DFT results

bilayer of BiTeI (I-Bi-Te from the bottom) on BiTeI (Te-Bi-I from the bottom) sliding from AbC AcB to AbC BaC stacking, stacking listed bottom to top, anions in uppercase
functional: LDA
remark: not checked against measurements; the LDA lacks long-range dispersion
E_b: 9.53 meV Å⁻²

bilayer of α-In2Se3-type Al2Te3 (fourfold side up) on α-In2Se3-type Al2Te3 (fourfold side down) sliding from AbBcA BcAaB to AbBcA CaBbC stacking, stacking listed bottom to top, anions in uppercase
functional: rev-vdW-DF2
remark: not checked against measurements; sensitive to the choice of valence shells
interlayer binding energy (in AbBcA BcAaB stacking): 18.09 meV/Å²
peak interlayer shear stress (out of AbBcA BcAaB stacking): 392 MPa

parallel bilayer of H-WTe2 on PtS2 sliding from AbC AbA to AbC BcB stacking, site order bottom to top, uppercase = anion, coherently strained layers
functional: rev-vdW-DF2
remark: not checked against measurements; sensitive to the choice of valence shells
interlayer binding energy (in AbC BcB stacking): 22.03 meV/Å²
sliding barrier (out of AbC BcB stacking): 28.60 meV per unit cell
sliding barrier per area (out of AbC BcB stacking): 2.637 meV/Å²
sliding barrier (out of AbC AbA stacking): 14.92 meV per unit cell
peak interlayer shear stress (out of AbC BcB stacking): 560 MPa

5-layer WS2 slab with layer registry AbA BcB CaC AbA BaB, anions in capitals, stacking listed bottom to top, anions in uppercase
functional: rev-vdW-DF2
remark: not checked against measurements; this method probably binds layers somewhat too strongly
layer-layer binding energy per vdW interface: 22.63 meV Å⁻²

bilayer of GaSe-type Ga2SSe (Se-Ga-Ga-S from the bottom) on GaSe sliding from AbbA BaaB to AbbA CbbC stacking, site order bottom to top, uppercase = anion, coherently strained layers
functional: optB86b-vdW
remark: not checked against measurements; sensitive to the choice of valence shells
interlayer binding energy (in AbbA BaaB stacking): 18.76 meV/Å²
E_barrier for interlayer sliding out of AbbA BaaB stacking: 13.44 meV per unit cell
sliding barrier per area (out of AbbA BaaB stacking): 1.118 meV/Å²
E_b,slide out of AbbA CbbC stacking: 13.43 meV per unit cell
peak interlayer shear stress (out of AbbA BaaB stacking): 254 MPa

a 5-layer stack of WSe2 in AbA BcB CaC BcB CbC stacking, sites lettered from the bottom, anions in capitals
functional: rev-vdW-DF2
remark: not checked against measurements; sensitive to the choice of valence shells
layer-layer binding energy per vdW interface: 22.64 meV Å⁻²